Computed values

We ran r2SCAN on the (11-20) MgSiN₂ surface (space group R3m, rhombohedral) (thickness t = 9.2 Å) (remark: doubtful: it includes the strain energy of another functional's geometry) and found that its γ_surf is 1.1 J m⁻².
When the (010) TaNbAl₆ surface (space group C2/m, monoclinic) (thickness t = 5.7 Å) is calculated with PBE (remark: doubtful: it includes the strain energy of another functional's geometry), the γ_surf is 2.1 J m⁻².
We ran RPBE on TaWS2Se2 (space group P-6m2) and found that its average DOS within approximately ±0.4 eV of the Fermi level is 0.357 states/eV per atom.
We ran r2SCAN+D3(BJ) on WAsBr (space group P6₃mc, hexagonal) and found that its lattice parameter a is 3.280 Å, its unit-cell parameter c is 13.40 Å, its crystal density is 9.009 g/cm3, its avg. NN distance rNN is 2.566 Å and its mean layer spacing is 6.700 Å.
We ran PBEsol on Sn replacing Ga in LiPtGa₂ (space group Fm-3m, cubic) (1 in every 16 substituted) and found that its lattice parameter a is 6.134 Å, its average distance from the impurity site to the 8 nearest atoms is 2.731 Å and its relative variation of the volume per atom is 1.781 %.
When a neutral Br vacancy in CdSbS2Br (space group C2/m) (30-atom cell, from the pure elements) is calculated with SevenNet-0 (machine-learned potential), the defect formation energy is 1.2 eV.
We ran LDA on a neutral S-on-Ni antisite in NiCo₂S₄ (space group I4₁/amd, tetragonal) (28 atoms per supercell) (remark: doubtful: the average over energy may be far from the value at the Fermi level itself, and can even change the other way) and found that its average DOS within approximately ±0.4 eV of the Fermi level is 0.550 states/eV per atom.
When ZnTlGaO₄ (space group R3m, rhombohedral) is calculated with LDA, the computed maximum bandgap in the neighbourhood of the Fermi energy is 0.247 eV and the computed energy of the lowest unoccupied state relative to the highest occupied state is 0.247 eV.
We ran LDA on the (11-20) TiS surface (space group P-6m2, hexagonal) (thickness t = 11.2 Å) and found that its avg. NN distance rNN is 2.405 Å, its distance between the top and bottom atomic planes of the slab is 9.866 Å and its smallest interatomic separation is 2.365 Å.
We ran PW91 on Gd₃InN (space group Pm-3m, cubic) (remark: doubtful) and found that its average DOS within approximately ±0.4 eV of the Fermi level is 0.381 states/eV per atom and its spin polarization P close to the Fermi level is 18.66 %.
We ran PBE on the (100) surface of PdNiGeSi (space group Pmn21) (7.0 Å film) and found that its average DOS within approximately ±0.2 eV of the Fermi level is 0.382 states/eV per atom.
We ran PBE on the (100) GeSiO₄ surface (space group Pmn2₁, orthorhombic) (thickness t = 8.3 Å) and found that its ionization potential is 6.9 eV.
When a two-dimensional (2D) nanosheet of Pb₃SnO₄ (space group Pmm2, orthorhombic) (1-layer slab) is calculated with rev-vdW-DF2, the E_f is -1.2 eV atom⁻¹.
We ran r2SCAN on the (001) B20 PtGa surface (thickness t = 9.9 Å) and found that its average DOS within approximately ±0.2 eV of the Fermi level is 0.295 states/eV per atom.
When Mo replacing Nb (site 1 of 2) in TaNb₂BiO₁₀ (space group Amm2, orthorhombic) (1 in every 4 substituted) is calculated with HSE06, the total spin magnetic moment of the cell is 1 μ_B and the maximum atom-resolved spin moment is 0.154 μ_B.
When a (110)-cut slab of Y₂Si₂O₇ (thickness ≈ 11 Å) is calculated with PBE, the ionization potential is 6.3 eV.
We ran SevenNet-l3i5 (machine-learned potential) on Zn₂SeS (space group P-4m2, tetragonal) and found that its modulus of rigidity (Hill average) is 25.52 GPa, its Young's modulus (Voigt–Reuss–Hill average) is 67.69 GPa, its elastic stiffness coefficient c11 is 106.2 GPa, its elastic stiffness coefficient c12 is 33.83 GPa, its elastic stiffness coefficient c13 is 54.49 GPa and its elastic stiffness coefficient c33 is 86.09 GPa.
When the (100) CaC2-type LuC₂ surface (thickness t = 5.3 Å) is calculated with PBEsol, the work function is 3.5 eV.
When a neutral Sc vacancy (site 1 of 2) in Sc2Y2AlN5 (space group R3m) (30-atom cell) is calculated with PBEsol (remark: doubtful: the moment doesn't fit the electron count, so bands are partly filled on this k-mesh), the total spin magnetic moment of the cell is 1.891 μ_B and the maximum atom-resolved spin moment is 0.188 μ_B.
When Ti₃Nb₂C₂N₃ (space group R3m, rhombohedral) is calculated with PBE, the average DOS within approximately ±0.4 eV of the Fermi level is 0.394 states/eV per atom.
We ran MACE-MPA-0+D3(BJ) (machine-learned potential) on the (110) surface of double perovskite LiBa2ReO6 (space group Fm-3m) (11.4 Å film) and found that its γ_surf is 0.9 J m⁻².
We ran PBE on Sr substituting for K in K2CaC2O6 (space group R-3m) (25% Sr) and found that its total spin magnetic moment of the cell is 1 μ_B and its maximum atom-resolved spin moment is 0.230 μ_B.
We ran MACE-MPA-0 (machine-learned potential) on CsRbAl2As2O7 (space group Imm2) and found that its average volume per atom is 19 Å³/atom.
When the (110) W surface (thickness t = 9.0 Å) is calculated with LDA, the work function is 5.1 eV. Measurements on it find a work function of 5.25 eV ((110) face, clean surface before Cs exposure).
When the (11-20) surface of CoPd (space group P-6m2) (9.3 Å film) is calculated with PBEsol, the γ_surf is 2.1 J m⁻².
We ran r2SCAN on the (100) surface of LaNi2SnSi (space group I4mm) (4.3 Å film) and found that its γ_surf is 1.2 J m⁻².
We ran PBEsol on the (010) SnGeSi₄ surface (space group Imm2, orthorhombic) (slab thickness 6.0 Å, H-passivated) and found that its computed bandgap energy is 1.0 eV.
When SnGe₂SeTe₂ (space group P3m1, trigonal) is calculated with r2SCAN, the computed maximum bandgap in the neighbourhood of the Fermi energy is 0.411 eV and the computed energy of the lowest unoccupied state relative to the highest occupied state is 0.411 eV.
We ran HSE06 on the (11-20) surface of In2NP (space group P3m1) (7.8 Å film) and found that its computed bandgap energy is 1.2 eV.
When NbWS₃Se (space group P3m1, trigonal) is calculated with PBE+D3(BJ), the lattice parameter a is 3.260 Å and the unit-cell parameter c is 12.13 Å.
When GaAl4N5 (space group C2/m) is calculated with LDA (remark: doubtful: it includes the strain energy of another functional's geometry), the E_f is -1.3 eV atom⁻¹.
We ran PBEsol on SrPbHfTiO₆ (space group Pmmm, orthorhombic) and found that its E_f is -2.9 eV atom⁻¹.